Calculated properties

CaMg2AsP in P3m1, trigonal by r2SCAN meta-GGA => volume 22.3 Å³/atom
Mg2BeN2 in R-3m, rhombohedral by r2SCAN meta-GGA => formation energy -0.97 eV/atom
SrTm5MgS8 in Immm by r²SCAN, for the best-conducting or the mean polarisation => energy of the lowest plasmon for the best-conducting or the mean polarisation 1.92 eV
TlBiTeSe in R3m, rhombohedral, temperature: 300, bands: hse06, carriers: holes, doping: 19 by phonons at Γ and the response to a field (r²SCAN+rVV10) => static permittivity, as AMSET was given it 81.0, polar phonon's effective energy 16 meV